Computed values

* AgPbSeF [P4/nmm]: HSE06 computed energy band gap 2.03 eV
* BePb₃S₄ [R3̄m]: PBEsol computed energy band gap 0.00 eV